Simulation summary

compound, space group, case, functional, remark, surface energy [J/m²]
In3Sn, Pm-3m, "(111) surface, 10.8 Å film", HISS, doubtful: it includes the strain energy of another functional's geometry, 0.38
Ag1 Cu3 Ni2 Sn2 (11-20), "R-3m, rhombohedral", film 8.6 angstroms in thickness, r²SCAN, -, 1.00